First-principles data

formula  symmetry  system  method  remark  result
Si2N2O  Cmc21  Fe on Si's site, charge +1, spin 3/2, about C1 symmetry, nucleus: Si with 1 O at 1.61 Å and 3 N at 1.71 to 1.75 Å, 3.04 Å from the atom with the most spin  DD-PBE0 on HSE06 geometries  the ground state is unsure  net spin on the atom (in its Voronoi cell) 0.013 electrons
intermediate of the gas-phase oxidative addition MoCp(CO)(NO) + H2 → MoH2Cp(CO)(NO)  -  2S+1 = 1, both reactant-side and product-side bonds present  r2SCAN-D4//ωB97X-D3(BJ) (ωB97X-V for some structures)  not checked against measurements  enthalpy at 298 K relative to the separated reactants -117.2 kJ/mol
Si(GeH3)2F–GeH3 + H2O (aqueous Si–Ge cleavage, SiGe cluster model)  -  associative reaction in pure water with 3 more waters included explicitly  PBE0-D3(BJ)/SMD//B3LYP-D4  this method missed its lab check  Gibbs energy of the product complex relative to the separated reactants (25 °C) -46.8 kJ/mol
interstitial N2 in low-density a-InGaZnO4 (5.53 g/cm³)  -  net charge 0, intact N2 molecule, not metal-bound at either N  r2SCAN  a learned potential made the glass  N-N bond length 1.092 Å; highest harmonic wavenumber of the defect's atoms, with the host held 2423 cm-1; mean Bader charge of that N -0.01 e
maldonite (BiAu2)  -  structure optimized with r2SCAN  r2SCAN + SOC + Boltzmann transport with a constant mean free path  not checked against measurements  transverse orbital magnetoresistance Δρ/ρ (averaged over three axes, with field times mean free path at 100 T nm) 1.5 %; transverse orbital magnetoresistance Δρ/ρ (averaged over three axes, with field times mean free path at 1000 T nm) 64 %; longitudinal orbital magnetoresistance Δρ/ρ (averaged over three axes, with field times mean free path at 100 T nm) 0.37 %; longitudinal orbital magnetoresistance Δρ/ρ (averaged over three axes, with field times mean free path at 1000 T nm) 9.6 %
one Br atom filling a single Si vacancy in the top atomic layer of the Si-terminated (10-12) facet of TaSi2  -  Br shifts off the site during geometry optimization  r2SCAN+rVV10 on rescaled rev-vdW-DF2 geometries  the same calculation in rev-vdW-DF2 missed its lab check on pure metals  substitution energy (Br taken from gaseous HBr minus ½ H2, Si returned to solid Si) -1.00 eV; segregation energy (from the like site 4.2 Å deep, negative if this site is favored) -4.65 eV
CF3⁻ + TeCl fragmentation channel in DEA to gaseous Te(CF3)Cl  -  -  r2SCAN-D4//ωB97X-D3(BJ)  not checked against measurements  thermochemical threshold energy at 0 K 0.42 eV
lone copper adatom at a B step on Cu(111) whose edge has manganese in every second site  -  -  RPBE  the same calculation in r2SCAN+rVV10 missed its lab check on barriers; the added element's arrangement is assumed  hopping barrier on the upper terrace 0.084 eV; hopping barrier along the step's foot 0.422 eV; barrier for descending the step by a hop, from its upper edge 0.423 eV; Ehrlich-Schwoebel barrier by a hop (descent saddle less terrace saddle) 0.243 eV; barrier for descending the step by exchange, from its upper edge 0.101 eV; Ehrlich-Schwoebel barrier by exchange (descent saddle less terrace saddle) -0.079 eV
amorphous In-Ga-Zn oxide (In:Ga:Zn = 2:2:1)  -  mean spectrum of 32 random O atoms, defect-free, 1 eV broadening, energy scale calibrated to ZnO's measured peak  r2SCAN with half a core hole  not checked against measurements; a learned potential made the glass  peak cross-section of the O K-edge absorption (the only peak) 0.92 Mb
gas-phase dissociative ionization e⁻ + AlMe2(tBu) → AlMe2 + tBu⁺ + 2 e⁻  -  -  ωB97M-V//ωB97X-D3(BJ)  not checked against measurements  thermochemical threshold energy at 0 K 9.65 eV
methylated amorphous SiO2 (a model of SiOCH), with 2.8 Si-CH3 and 1.4 OH per nm²  -  reaction O-H* + Ru(EtCp)(NC4H4) → O-Ru(NC4H4)* + EtCpH (Ru(EtCp)(NC4H4) = (ethylcyclopentadienyl)(pyrrolyl)ruthenium), 1.45 nm² cell, gas at 10 Pa  transition-state theory on rev-vdW-DF2//r2SCAN+rVV10  this method missed its lab check on sticking probabilities; a lower path may exist; one patch of a glass that a learned potential made; the slab may have a lower form; with estimated vibrations  log10 of the rate constant of the reaction from the adsorbed state in s⁻¹ (250 °C) -10.1
Sr3Al2Ge2 (strontium aluminum germanide)  #71  r²SCAN geometry, a < b < c setting  HSE06  -  mean Fermi velocity 5.45 ×10⁵ m/s
[La(H2O)9]³⁺(aq) + C6H4O2²⁻(aq) ⇌ [La(C6H4O2)(H2O)6]⁺(aq) + 3 H2O  -  ligand, in any protonation state: catecholate  ωB97M-V/SMD//B3LYP-D4 with 12 explicit outer waters  this method missed its lab check; the method's mean absolute error on like measurements is 1.8 log units  log10 of the binding constant at 25 °C 11.8; standard Gibbs energy of reaction at 25 °C -67.2 kJ/mol
a free-standing (110) film of 7 cation layers cut from polar orthorhombic (Pca21) Hf0.5Zr0.5O2  -  polar axis c, Hf and Zr in alternate planes, bare  r2SCAN+rVV10  not checked against measurements  mean cation Bader charge in cation layer 7 (counted from the face with the higher vacuum level) 2.59 e
Ge(OH)3-NHGe(OH)3 + H2O2 reaction (aq, Ge–N cleavage, O–O retained, cluster model of oxidized Ge nitride surface)  -  3 additional explicit water molecules, 1 M etchant, associative mechanism  PBE0-D3(BJ)/SMD//B3LYP-D4  this method missed its lab check  Gibbs energy of the reactant complex relative to the separated reactants (25 °C) 5.6 kJ/mol; Gibbs energy of the first intermediate relative to the separated reactants (adduct, 25 °C) 50.6 kJ/mol; Gibbs energy of the second transition state relative to the separated reactants (H transfer, 25 °C) 49.1 kJ/mol; Gibbs energy of the second intermediate relative to the separated reactants (adduct, 25 °C) 7.6 kJ/mol; Gibbs energy of the third transition state relative to the separated reactants (Ge-N breaks, 25 °C) 31.8 kJ/mol; Gibbs energy of the product complex relative to the separated reactants (25 °C) 1.7 kJ/mol
one palladium atom on an unsupported 1H-WSe2 monolayer with a pair of selenium vacancies stacked directly above one another in the two faces  -  adatom at its adsorption site, supercell with 79 sheet atoms  HSE06+rVV10 on r2SCAN+rVV10 geometries  -  highest filled level relative to the vacuum (on the atom's side) -5.48 eV; lowest empty level relative to the vacuum (on the atom's side) -3.74 eV
N2O on a (2×1)-O overlayer at threefold hollows on Mo(110), θ_O = 1/2 ML  -  adsorbed as the whole molecule, 0.89 per square nanometre  rev-vdW-DF2  not checked against measurements; at best metastable, as a reacted form is lower in r2SCAN+rVV10  adsorption energy (negative if bound) -0.96 eV
an isolated pair of neutral Rb and Ag atoms  -  lowest electronic state found, classical scattering by the repulsive part of the potential, by centre-of-mass energy  scalar-relativistic ωB97M-V  not checked against measurements  momentum-transfer cross section (at 100 eV) 4.81 Å²; momentum-transfer cross section (at 300 eV) 3.07 Å²; momentum-transfer cross section (at 1000 eV) 1.75 Å²; momentum-transfer cross section (at 3000 eV) 0.911 Å²
amorphous ternary oxide containing indium and zinc in a mole ratio of 1 to 1  -  O atom (bonded to 3 In and 1 Zn; 3.07 Å from the defect) at an O vacancy holding one H (charge +1; as H on metal; the missing O was bonded to 2 In and 1 Zn; nearest metals Zn at 1.9 Å, In at 1.9 Å, In at 2.1 Å, Zn at 3.4 Å and Zn at 3.5 Å)  HSE06 on r2SCAN geometries  such values missed their lab check; a learned potential made the glass; the sign means little, as η is near 1  quadrupole coupling C_Q of ¹⁷O 1.72 MHz
XeF2 on hydroxylated h-La2O3(0001) (10.0 OH/nm²)  -  adsorbed as the whole molecule, 0.83 per square nanometre  HSE06-D3//r2SCAN+rVV10  not checked against measurements; one of several forms of this termination; the surface is metastable, as it has a lower form; at best metastable, as a reacted form is lower in r2SCAN+rVV10  adsorption energy (negative if bound) -0.48 eV
clean (0001) facet of Ru  -  tetrakis(dimethylamido)hafnium adsorbed on a full inhibitor layer of benzotriazole (bound by benzotriazole → C6H5N3*; 1.9 per nm²), 1.57 nm² supercell  transition-state theory on optB88-vdW//r2SCAN+rVV10  not checked against measurements; with estimated vibrations  Arrhenius activation energy of molecular desorption (250 °C) 1.38 eV; log10 of the rate constant of molecular desorption in s⁻¹ (150 °C) 7.1; log10 of the rate constant of molecular desorption in s⁻¹ (250 °C) 10.3; log10 of the rate constant of molecular desorption in s⁻¹ (350 °C) 12.4
amorphous 1:1:2 indium-gallium-zinc oxide  -  O atom (bonded to 2 In and 1 Zn; 3.97 Å from the defect) at interstitial H (charge +1; as a hydroxyl; nearest metals Ga at 2.3 Å, Zn at 2.4 Å, Ga at 2.7 Å, Zn at 2.9 Å and Ga at 3.6 Å)  r2SCAN  not checked against measurements; a learned potential made the glass; without the cell's charged background, about 0.2 eV higher per unit of positive charge; with the core hole its sign may differ  initial-state O 1s binding-energy shift (relative to its element's mean in the defect-free film) -0.78 eV; initial-state O 1s binding-energy shift (relative to the same atom without the defect) -0.29 eV
aluminum substituting for gallium together with added hydrogen near the amorphous SiO2/amorphous InGaZnO4 interface  -  d_int = 2.6 Å (in a-InGaZnO4, from interface #1)  HISS  one site in one model; shallow levels aren't counted  stable charge across the gap of amorphous InGaZnO4 1 e
gaseous Hf(NEtMe)2  -  name: bis(ethylmethylamido)hafnium  ωB97M-V without VV10//ωB97X-D3(BJ)  not checked against measurements  mean static electronic polarizability 25.8 Å³